Calculated properties

Formula; Space group; Method; Shear modulus of elasticity [GPa]; Tensile modulus [GPa]; Poisson's ratio ν; Crystal density [g/cm3]; Modulus of hydrostatic compression [GPa]; Universal anisotropy index A^U
Ti-Ni-Ga compound TiNi₃Ga₂; P3̄m1, trigonal; r2SCAN meta-GGA; 56.9; 154; 0.36; 8.20; 180; 2.6
scandium silicide Sc₅Si₄; Pnma, orthorhombic; r2SCAN meta-GGA; 57.5; 143; 0.25; 3.28; 93.8; 0.16
barium manganese rhodium oxide BaMnRhO₆; P312, trigonal; r2SCAN meta-GGA; 40.1; 106; 0.33; 5.07; 96.0; 1.1
Mg-Ni-Bi compound Mg₆NiBi₂; P6̄2m, hexagonal; r2SCAN meta-GGA; 23.4; 60.2; 0.28; 5.12; 46.5; 0.18
Ti2Nb2GaC3; P63/mmc; r2SCAN meta-GGA; 142; 346; 0.21; 6.47; 201; 0.08
cesium gold fluoride CsAuF₄; Immm, orthorhombic; r2SCAN meta-GGA; 9.1; 24.1; 0.32; 5.95; 20.1; 1.3
In4GeSb2Te; I-42m; r2SCAN+rVV10; 21.5; 55.7; 0.30; 5.60; 45.5; 0.61
Ca3Ag2Au4; C2/m; r2SCAN meta-GGA; 16.8; 46.3; 0.38; 9.13; 56.9; 1.3
GaNbO4; I41md; r2SCAN meta-GGA; 97.3; 255; 0.31; 5.77; 220; 0.99
La-Pt-Cu-In compound LaPtCuIn₅; Imm2, orthorhombic; r2SCAN meta-GGA; 33.6; 88.3; 0.31; 8.90; 78.4; 0.10
Yb-Pd-Al compound YbPd₂Al₃; P6/mmm, hexagonal; r2SCAN meta-GGA; 57.1; 147; 0.28; 7.34; 112; 0.02
Y-In-Sn compound Y₂InSn; P2₁/m, monoclinic; r2SCAN meta-GGA; 40.2; 100; 0.25; 6.12; 66.3; 0.78